Computed values

With PET-OMAD-S (machine-learned potential), we obtain for the (11-20) facet of indium gallium phosphide In2GaP3 (#156) (8.1 Å film) a surface energy γ of 0.69 J/m2.
Calculations on the (11-20) facet of ordered Ga0.5Al0.5N (#156) (6.3 Å film) with PBE+D3 (remark: doubtful: it includes the strain energy of another functional's geometry) yield a surface energy γ of 2.24 J/m2.
Calculations on a neutral vacant molybdenum site (site 1 of 2) in delta-MoN (#186) (32-atom cell) with r2SCAN meta-GGA yield an electronic density of states near the Fermi level (within about 0.4 eV) of 0.372 states/eV per atom.
Calculations on a sheet of PbBrI (P3m1) (3 layers) with HSE06@PBE (remark: doubtful) yield an ionisation energy of 6.61 eV.
Calculations on the (111) facet of diamond cubic Si (15.8 Å film, hydrogen-capped) with HSE06 hybrid DFT yield a computed band-gap energy of 1.55 eV. Experimentally, bulk Si (diamond structure, Fd-3m) has a band gap of 1.12 eV.
With HSE06 hybrid DFT, we obtain for a sheet of BiSb3TeSe5 an electron affinity of 4.73 eV.
Calculations on the (100) surface of LiLaSb2 (P4/nmm) (6.5 Å film) with vdW-DF-cx (remark: doubtful: it includes the strain energy of another functional's geometry) yield a surface energy γ of 1.18 J/m2.
With SevenNet-l3i5+D3(BJ) (machine-learned potential), we obtain for the magnesium zinc cadmium oxide Mg4ZnCdO6 (#6) a bulk modulus K of 158 GPa.
With GGA-PBEsol, we obtain for phosphorus incorporated on the oxygen sublattice (6-fold site) in ordered Ba0.5Sr0.5TiO3 (#107) (1 in 24) an energy of substitution of 7.62 eV.
With r2SCAN meta-GGA, we obtain for a (110)-cut slab of sodium lanthanum oxide NaLaO2 (about 8 Å thick, with Dy for the outermost La) a maximum local spin moment of 4.841 Bohr magnetons.
Calculations on ordered Sr0.5Ca0.5TiO3 (#121) with HSE06 hybrid DFT yield a computed band-gap energy of 3.71 eV.
Calculations on LiAsSe2 (#12) with GGA-PBEsol yield a cell length a of 7.696 Å, a lattice parameter b of 7.681 Å, a unit-cell edge length c of 5.569 Å, a calculated density of 4.847 g/cc, a mean distance to the closest neighbouring atom of 2.489 Å and an angle β between the conventional lattice vectors a and c of 93.33 deg.
Calculations on the (010) facet of intermetallic CuSc (#63) (14.8 Å film) with PET-OMAD-S (machine-learned potential) yield a surface energy γ of 1.10 J/m2.
With GGA-PBEsol, we obtain for the (100) facet of nickel palladium silicide NiPdSi2 (#4) (13.5 Å film) an electronic density of states near the Fermi level (within about 0.2 eV) of 0.350 states/eV per atom.
Calculations on the (100) facet of ordered Ge0.4Si0.6 (#12) (11.4 Å film, hydrogen-capped) with PET-OMat-S (machine-learned potential) yield a surface formation energy with respect to the bulk and H2 molecules of 0.229 J/m2.
Calculations on an ultrathin sheet of ordered LaCI0.5Br0.5 with optB86b-vdW yield an E_vac − EF of 4.76 eV.
Calculations on In substituting for Ge (site 2 of 2) in ScGe2SbTe5 (P3m1) (1 in 8) with rVV10 yield an energy of substitution of -0.14 eV.
With GGA-PBE, we obtain for intermetallic PtPd2 (#139) a cell volume per atom of 15.4 A^3/atom.
Calculations on an ultrathin sheet of black As (2 layers) with DFT-LDA yield an electron affinity of 4.37 eV.
With GGA-PBEsol, we obtain for a (111)-cut slab of intermetallic CuNi3 (about 8 Å thick, with Pt for the outermost Cu) a computed band-gap energy of 0.00 eV.
Calculations on Li2FeCl4 (Cmmm) with GGA-PBEsol yield a cell length a of 7.225 Å, a lattice parameter b of 10.18 Å and a unit-cell edge length c of 3.507 Å.
With GGA-PBEsol, we obtain for the (10-10) facet of wurtzite InP (3.6 Å film) a surface energy γ of 0.50 J/m2. As measured, InP (F-43m) has a surface energy of 0.86 J/m² (single crystal, (110) face, indentation bend fracture).
With GGA-PBEsol, we obtain for PbSiSn2 (#8) a ΔHf of 0.21 eV atom⁻¹.
With GGA-PBE, we obtain for the (11-20) facet of ordered W0.25Mo0.75N (#187) (7.1 Å film) (remark: doubtful: it includes the strain energy of another functional's geometry) a surface energy γ of 2.36 J/m2.
With HSE06+D3(BJ), we obtain for the (010) facet of ordered Sr0.5Ca0.5H2 (#26) (20.8 Å film) an electron affinity of 1.00 eV.
With PBE0, we obtain for ordered Mg0.5Cd0.5B2H8 (#35) a computed band-gap energy of 6.55 eV.
Calculations on the (110) facet of iron nickel sulfide FeNiS4 (#10) (5.4 Å film) with optB88-vdW (remark: doubtful: it includes the strain energy of another functional's geometry) yield a surface energy γ of 0.64 J/m2.
With DFT-LDA, we obtain for a neutral vacant sulfur site (site 3 of 4) in MoSTe (#156) (36-atom cell) (remark: doubtful: the moment doesn't fit the electron count, so bands are partly filled on this k-mesh) a net spin magnetisation per cell of 1.093 Bohr magnetons and a maximum local spin moment of 0.331 Bohr magnetons.
With PW91, we obtain for intermetallic CoCu (#187) (remark: without LO-TO splitting) a top zone-centre optical mode of 248 cm^-1.
With HSE06 hybrid DFT, we obtain for SnSi2Ge3 (#119) (under +1% of biaxial strain in the (001) plane) a computed widest DOS gap near the Fermi level EF of 0.856 eV and a computed occupied-unoccupied gap of 0.856 eV.
With vdW-DF-C09, we obtain for a sheet of alpha-PtO2 (P-3m1) (2 layers) an average electron effective mass of 1.04 m₀.
Calculations on SnSi2CGe2 (#44) with DFT-LDA yield a bulk modulus K of 100 GPa.